Benchmark for VO(OH)2 (C2/c)

### Density
| source | value | notes |
|---|---|---|
| r2SCAN+U+rVV10 | 3.35 g/cm³ | calculated |
| r2SCAN+D4 | 3.34 g/cm³ | calculated |
| r2SCAN+rVV10 | 3.36 g/cm³ | calculated |
| DFT (r2SCAN) | 3.3 g/cm³ | calculated |
| r2SCAN+U | 3.29 g/cm³ | calculated |
| experiment | 3.24 g/cm³ | duttonite |